Simulation summary

According to r2SCAN, W on Hf's site next to Y on Hf's site in monoclinic HfO2 [P21/c] (charge +1) has a Bader partial charge q on one oxygen atom lying 1.2 Å from the defect center of -1.22 e, a Bader partial charge q on one oxygen atom lying 1.3 Å from the defect center of -1.15 e, a Bader partial charge q on one oxygen atom lying 2.4 Å from the defect center of -1.16 e, a mean Bader charge on 2 O atoms at 2.6 Å from the defect centre of -1.31 e, a Bader partial charge q on one oxygen atom lying 2.7 Å from the defect center of -1.35 e and a net Bader charge of one oxygen atom located 3.1 Å from the center of the defect, for the lower-valued of 2 kinds of site there of -1.37 e.
According to r2SCAN on r2SCAN+rVV10 geometries, a surface O atom (bonded to H and 2 Al, and to Mg of the adsorbate; donating 2 H bonds to O; level with the adsorbate-free surface's top heavy atom; one of 3 alike) beside intact adsorbed MgCp2 on hydroxylated α-Al$_{2}$O$_{3}$(0001) (15.3 bridging OH/nm²) (at a coverage of 0.73/nm²) (remark: partly dissociated, with a bond stretched by over 18%) has a Q$_{Bader}$ of O (ground state) of -1.55 e and a Bader charge on core-ionised O, counting the hole's positive charge of -0.95 e.
At the r2SCAN level, a substitutional C impurity at the O site paired with a substitutional Nb impurity at the Zr site ($\mathrm{C_{O}}$–$\mathrm{Nb_{Zr}}$) in monoclinic ZrO$_{2}$ [P2$_{1}$/c] (charge state -1, at the O site coordinated by 4 Zr at 2.15–2.27 Å) shows a Bader partial charge q on one oxygen atom lying 5.1 Å from the defect center of -1.30 e.
At the r2SCAN on r2SCAN+rVV10 geometries level, a surface O atom (bonded to 4 La; 3.4 Å below the adsorbate-free surface's top heavy atom) beside reacted ClF3 (split into ClF2 (on La) and F (on La)) on hydroxylated h-La$_{2}$O$_{3}$(0001) with 10.0 OH nm⁻² (at a coverage of 0.83/nm²) (remark: one of several forms of this termination; the surface is metastable, as it has a lower form; other products may be lower) shows a Q$_{Bader}$ of O (ground state) of -1.40 e.
At the r2SCAN on r2SCAN+rVV10 geometries level, an O atom (in CH3O3Zn; bonded to O and Zn; accepting an H bond from O) of the adsorbed product of the step O-ZnMe* + O3 → O-Zn(OOOMe)* (earlier: ZnMe2 binds at O-H and loses Me as CH4) on α-cristobalite SiO2(101) with 4.9 single silanols per nm² (coverage 0.61 per nm²) (remark: the product may have lower forms) shows a Q$_{Bader}$ of O (ground state) of -0.58 e.